DFT results

DFT-PBEsol gives BaAlGeF in P4/nmm an E_f of -1.75 eV atom⁻¹. PET-OMat-S (machine-learned potential) gives Ta4CoP in P4/mcc an E_f of -0.48 eV atom⁻¹. DFT-PBEsol predicts that Cs2PtBi2 in Cmcm has an E_f of -0.36 eV atom⁻¹. DFT-PBEsol gives CoAgAl2 in Fm-3m an E_f of -0.21 eV atom⁻¹. MACE-MPA-0 (machine-learned potential) gives InBi2Te4 in Pbam (remark: doubtful: it relaxed to a cell whose proportions differ from the given one's by over 8%) an E_f of -0.20 eV atom⁻¹. PET-OMAD-S+D3(BJ) (machine-learned potential) predicts that InGa2S3 in C2/m has an E_f of -0.64 eV atom⁻¹. WC gives LaRu2AsP in I4mm (remark: doubtful: it includes the strain energy of another functional's geometry) an E_f of -0.93 eV atom⁻¹. DFT-PBEsol gives Ba3Tl2O6 in I4/mmm an E_f of -1.85 eV atom⁻¹. DFT (r2SCAN) predicts that Cs2WI6 in Fm-3m has an E_f of -0.99 eV atom⁻¹. PET-MAD-S 1.6 (machine-learned potential) gives Nb5W2 in R-3m an E_f of -0.02 eV atom⁻¹. TM predicts that AlTi4W5 in P4/mmm has an E_f of 0.09 eV atom⁻¹. MS0 gives CsCl-type InP an E_f of 0.52 eV atom⁻¹. In experiments on InP (F-43m), the formation enthalpy is -88.7 kJ/mol (298 K). DFT-PBEsol gives TaAg2Cu in P4/mmm an E_f of 0.21 eV atom⁻¹. MACE-MPA-0 (machine-learned potential) gives Lu2NiGa in P4/mmm an E_f of -0.55 eV atom⁻¹. DFT-PBEsol gives PtNi2Ge4 in R-3m an E_f of -0.35 eV atom⁻¹. PET-OMAD-S (machine-learned potential) predicts that RhPdAs in P-62m has an E_f of -0.44 eV atom⁻¹. DFT-PBEsol gives Ti2Ag3 in I4/mmm an E_f of 0.06 eV atom⁻¹. MACE-MPA-0 (machine-learned potential) predicts that Ni3PtCu4 in P2/m has an E_f of -0.02 eV atom⁻¹. hybrid DFT (HSE06) predicts that Ti2NbSe3Te3 in P3m1 (remark: doubtful: it includes the strain energy of another functional's geometry) has an E_f of -0.93 eV atom⁻¹. DFT (LDA) gives CsBiSe2 in R3m an E_f of -0.80 eV atom⁻¹. MACE-MPA-0 (machine-learned potential) predicts that CrFe3 in Pmmn has an E_f of 0.08 eV atom⁻¹. SevenNet-0 (machine-learned potential) predicts that TlCdCrCl6 in P312 has an E_f of -1.19 eV atom⁻¹. DFT-PBEsol gives Mg2Sc2Ta in I4/mmm an E_f of 0.03 eV atom⁻¹. DFT-PBEsol predicts that Mg2HgSe2Te in Cm has an E_f of -0.77 eV atom⁻¹.